Bi3AsS6 (Cmc2_1, no. 36), antimony-for-sulfur substitution (next to 1 As and 3 Bi), 1 in 24
functional: HSE
calculated widest gap near the Fermi level: 0.754 eV
calculated gap between filled and empty levels: 0.754 eV
net spin moment of the cell: 1 μB
largest spin moment on one atom: 0.340 μB

In3Ga9Al12Ge2As22 (P1, no. 1), close pair
functional: HSE
remark: doubtful
calculated widest gap near the Fermi level: 0.839 eV

In2Ge2O7 (Fd-3m), Au substituting for Ge, 1 in 8
functional: GGA-PBEsol
remark: doubtful
calculated widest gap near the Fermi level: 0.972 eV
measured: undoped In2Ge2O7 (C2/m): band gap = 4.43 eV

Ga5Al3P5As3 (P1, no. 1), neutral aluminum on the gallium site (site 4 of 5), 32-atom cell
functional: HSE
calculated widest gap near the Fermi level: 1.155 eV
calculated gap between filled and empty levels: 1.155 eV

ilmenite-type ZnTiO3 (R-3), Ag substituting for Zn, 1 in 8
functional: vdW-DF-cx+U
calculated widest gap near the Fermi level: 2.472 eV
calculated gap between filled and empty levels: 0.000 eV
measured: undoped ZnTiO3 (R-3): band gap = 3.06 eV

Tl2CdMnF6 (Fm-3m), neutral Mn-on-Tl antisite, 30-atom cell
functional: DD-RSH-CAM
calculated widest gap near the Fermi level: 4.114 eV
calculated gap between filled and empty levels: 0.000 eV
net spin moment of the cell: 19 μB
largest spin moment on one atom: 4.724 μB

HfZr3S6Se2 (P2/m, no. 10), tantalum-for-zirconium substitution (site 3 of 3), 1 in 6
functional: HSE06+D3(BJ)
remark: doubtful
calculated widest gap near the Fermi level: 0.650 eV
net spin moment of the cell: 0.500 μB
largest spin moment on one atom: 0.178 μB

ordered MoS1.5Te0.5 (Pmm2, no. 25), iron-for-molybdenum substitution (site 4 of 4), 1 in 8
functional: SCAN0
remark: doubtful: the moment doesn't fit the electron count, so bands are partly filled on this k-mesh
calculated widest gap near the Fermi level: 0.289 eV
calculated gap between filled and empty levels: 0.000 eV
net spin moment of the cell: 2.5 μB
largest spin moment on one atom: 3.400 μB

La3AlO6 (Cmc21), H substituting for O (site 3 of 4), 1 in 24
functional: HSE
calculated widest gap near the Fermi level: 4.274 eV
calculated gap between filled and empty levels: 1.190 eV
net spin moment of the cell: 1 μB
largest spin moment on one atom: 0.048 μB

LaScB2O6 (R-3, no. 148)
functional: HSE
calculated widest gap near the Fermi level: 6.680 eV
calculated gap between filled and empty levels: 6.680 eV

Ba2OsHO6 (Cm, no. 8), rubidium-for-barium substitution, 1 in 10
functional: HSE12s
remark: not the ground state; doubtful
calculated widest gap near the Fermi level: 1.369 eV

Cs3Na3As2 (R-3m), neutral Na vacancy, 32-atom cell
functional: HSE
remark: doubtful
calculated widest gap near the Fermi level: 0.382 eV
calculated gap between filled and empty levels: 0.382 eV